* Al5P2AsN2 in I-4m2: r²SCAN directional harmonic mean hole mass ⟨1/mh*⟩⁻¹ 0.463 m₀
* AlIn3AsSb3 in #8: EV93 directional harmonic mean hole mass ⟨1/mh*⟩⁻¹ 0.086 m₀
* Al4SnO8 in #12: PBEsol directional harmonic mean hole mass ⟨1/mh*⟩⁻¹ 3.731 m₀, polycrystalline shear modulus in the Voigt-Reuss-Hill approximation 87.31 GPa, Young's modulus (Voigt–Reuss–Hill average) 223.2 GPa, maximum zone-centre vibrational frequency of the computational cell 842.8 cm⁻¹, polycrystalline Poisson's ratio ν (Hill average) 0.278, isotropic aggregate VP 8.162 km s⁻¹
* B2NP in #115: r2SCAN+D3(BJ) directional harmonic mean hole mass ⟨1/mh*⟩⁻¹ 0.308 m₀
* CaLaNS in #160: r²SCAN (remark: doubtful) directional harmonic mean hole mass ⟨1/mh*⟩⁻¹ 2.323 m₀
* KYIn2I3Cl3 in P1: PBEsol (remark: doubtful) directional harmonic mean hole mass ⟨1/mh*⟩⁻¹ 0.780 m₀
* KLiTlSb in #160: r²SCAN directional harmonic mean hole mass ⟨1/mh*⟩⁻¹ 0.429 m₀
* Hf2SnS6 in #12: r2SCAN+rVV10 directional harmonic mean hole mass ⟨1/mh*⟩⁻¹ 0.879 m₀, maximum zone-centre vibrational frequency of the computational cell 336.4 cm⁻¹
* Ba2In2O5 in P21/c: LMBJ (remark: doubtful) directional harmonic mean hole mass ⟨1/mh*⟩⁻¹ 5.138 m₀
* Al3GaSe8 in P1: rVV10 directional harmonic mean hole mass ⟨1/mh*⟩⁻¹ 2.006 m₀, polycrystalline shear modulus in the Voigt-Reuss-Hill approximation 12.04 GPa, Young's modulus (Voigt–Reuss–Hill average) 30.71 GPa, maximum zone-centre vibrational frequency of the computational cell 418.7 cm⁻¹, enthalpy of mixing ΔH_mix from the P-1 end members GaSe2 and AlSe2 1.099 meV/atom, polycrystalline Poisson's ratio ν (Hill average) 0.276
* KIrSe2 in R-3m: BLYP directional harmonic mean hole mass ⟨1/mh*⟩⁻¹ 0.968 m₀
* InGaAl4As6 in #156: HLE17 directional harmonic mean hole mass ⟨1/mh*⟩⁻¹ 0.294 m₀
* ScBi3Se6 in #160: r2SCAN+D3(BJ) directional harmonic mean hole mass ⟨1/mh*⟩⁻¹ 0.490 m₀
* YScNb2O8 in P2: PBEsol directional harmonic mean hole mass ⟨1/mh*⟩⁻¹ 1.873 m₀, maximum zone-centre vibrational frequency of the computational cell 799.5 cm⁻¹
* CsKAgSb in #40: PBEsol (remark: doubtful) directional harmonic mean hole mass ⟨1/mh*⟩⁻¹ 2.731 m₀
* Re2MoS4SeTe in #8: TASK directional harmonic mean hole mass ⟨1/mh*⟩⁻¹ 0.913 m₀
* BaSr3CaTe5 in Cm: r²SCAN directional harmonic mean hole mass ⟨1/mh*⟩⁻¹ 0.389 m₀, polycrystalline shear modulus in the Voigt-Reuss-Hill approximation 21.69 GPa, Young's modulus (Voigt–Reuss–Hill average) 53.80 GPa, maximum zone-centre vibrational frequency of the computational cell 162.8 cm⁻¹, enthalpy of mixing ΔH_mix from the C2/m end members BaCa4Te5 and BaSr4Te5 5.026 meV/atom, polycrystalline Poisson's ratio ν (Hill average) 0.240
* In3GaAlP5 in #8: r2SCAN-L directional harmonic mean hole mass ⟨1/mh*⟩⁻¹ 0.240 m₀
* Ca4Zr3O10 in #139: r2SCAN+rVV10 directional harmonic mean hole mass ⟨1/mh*⟩⁻¹ 1.407 m₀
* Cd4SnSiO8 in #10: PBEsol (remark: doubtful) directional harmonic mean hole mass ⟨1/mh*⟩⁻¹ 5.134 m₀
* CdGeTeO6 in #149: LDA directional harmonic mean hole mass ⟨1/mh*⟩⁻¹ 1.043 m₀
* Li2AcAlTeSe2S in #1: mBJ directional harmonic mean hole mass ⟨1/mh*⟩⁻¹ 0.779 m₀
* K2Ag2Cd2SeS3 in #1: PBEsol directional harmonic mean hole mass ⟨1/mh*⟩⁻¹ 0.920 m₀, polycrystalline shear modulus in the Voigt-Reuss-Hill approximation 7.96 GPa, Young's modulus (Voigt–Reuss–Hill average) 21.16 GPa, maximum zone-centre vibrational frequency of the computational cell 344.8 cm⁻¹, polycrystalline Poisson's ratio ν (Hill average) 0.329, isotropic aggregate VP 2.660 km s⁻¹
* Zn2OCl2 in #164: PBEsol+D3 directional harmonic mean hole mass ⟨1/mh*⟩⁻¹ 0.965 m₀, polycrystalline shear modulus in the Voigt-Reuss-Hill approximation 16.91 GPa, Young's modulus (Voigt–Reuss–Hill average) 45.48 GPa, C11 115.2 GPa, C12 72.86 GPa
* In2SiO5 in #63: PBEsol directional harmonic mean hole mass ⟨1/mh*⟩⁻¹ 1.648 m₀
* Lu2Sc3AgSe8 in #160: PBEsol directional harmonic mean hole mass ⟨1/mh*⟩⁻¹ 0.644 m₀, polycrystalline shear modulus in the Voigt-Reuss-Hill approximation 14.84 GPa, Young's modulus (Voigt–Reuss–Hill average) 41.29 GPa, C11 84.75 GPa, C12 50.77 GPa
* ordered Y2Se1.5S1.5 in #26: TM directional harmonic mean hole mass ⟨1/mh*⟩⁻¹ 0.959 m₀
* SnSi6C7 in #119: mBJ (remark: doubtful) directional harmonic mean hole mass ⟨1/mh*⟩⁻¹ 0.795 m₀
* Ge3SnTe4 in R-3m: optB86b-vdW (remark: doubtful: the gap is so narrow that the bands may be inverted) directional harmonic mean hole mass ⟨1/mh*⟩⁻¹ 0.026 m₀
* SnSiGe4N8 in #6: r²SCAN (remark: doubtful) directional harmonic mean hole mass ⟨1/mh*⟩⁻¹ 4.524 m₀
* BeCdZn2S4 in #121: AK13 directional harmonic mean hole mass ⟨1/mh*⟩⁻¹ 0.823 m₀
* VPb2Cl6 in #12: r2SCAN+rVV10 directional harmonic mean hole mass ⟨1/mh*⟩⁻¹ 2.271 m₀, max. atomic spin moment ms 2.600 Bohr magnetons